vdW-DF3-opt1 run on rock-salt gallium(III) nitride (space group Fm-3m) finished: energy relative to wurtzite = 450.7 meV per atom
Stillinger-Weber (force field) run on sphalerite zinc(II) selenide finished: energy relative to wurtzite = 0.000 meV per atom